Calculations on a free-standing 1.81 nm thick (111) film of RuAl (space group Pm-3m) (21 atomic layers, both faces Al-terminated) with PBEsol on rescaled r²SCAN geometries (remark: this method missed its lab check on elements' work functions) yield an electron work function of 4.53 eV.